Calculated properties

| formula | symmetry | theory | result |
|---|---|---|---|
| Ca2MnTc3O9 | No. 62 | r2SCAN+U | magnetization M 0.00 μB per atom |
| CoAuO2 | No. 194 | the RPA on the volume (on r2SCAN's orbitals) | volume in the random-phase approximation 11.09 A^3/atom |
| CuGaSi2 | No. 65 | r2SCAN | average volume per atom 17.2 A^3/atom |
| Mn7SiO16 | No. 65 | r2SCAN+U | magnetization M 0.12 μB per atom |